Simulation summary

| formula | space group | case | method | result |
|---|---|---|---|---|
| Cs2SrMg2S4 | C2/m, monoclinic | - | r²SCAN+D3(BJ)-ATM | calculated smallest direct gap 3.392 eV |
| Ce2NBi | P4/nmm, tetragonal | - | HSE06 | volume 25.9 Å³ per atom |
| Pt6ZnSb | Fm-3m | - | r2SCAN | lattice constant a 7.940 Å; density 18.01 g/cm³; mean distance to the nearest neighbour 2.807 Å |
| full-Heusler Co2FeAl | - | under biaxial strain of -3% in the (001) plane | LDA | calculated band gap 0.00 eV |